Calculated properties

formula	symmetry	method	mean atomic volume [A^3/atom]
W<sub>2</sub>Tc<sub>5</sub>Ge<sub>2</sub>	Cmcm, #63	DFT (r2SCAN)	14.6